Task: estimate the r2SCAN result for Nb2VAl3 (No. 12) (remark: doubtful: the cell and its end members may not have kept one structure).
Answer: enthalpy of mixing ΔH_mix from the Cmmm end members VAl and NbAl 5.350 meV/atom